Calculated properties

compound	system	method	remark	result
amorphous In-Zn oxide (In:Zn = 1:1)	Zn atom (bonded to 4 O; 3.16 Å from the defect) at interstitial H (charge +1; as a hydroxyl; nearest metals In at 2.5 Å, In at 2.7 Å, In at 2.7 Å, Zn at 2.8 Å and Zn at 2.9 Å)	r²SCAN	such values missed their lab check; a learned potential made the glass; includes a lasting rearrangement of the glass	quadrupole coupling C_Q of ⁶⁷Zn -14.1 MHz; field-gradient asymmetry η 0.71
oxygen vacancy near the a-Al2O3/a-InGaZn4O7 interface	1.4 Å into the amorphous InGaZn4O7 from interface 2, total charge 0, reaction: the O vacancy + H2 → 2 H on its cations	r2SCAN + transition-state theory with a kT/h prefactor	one path at one site in one model; the reactants have a lower arrangement; not checked against measurements	log10 of the zero-point-corrected forward rate per second (at 125 °C) 7.5; log10 of the zero-point-corrected forward rate per second (at 400 °C) 10.0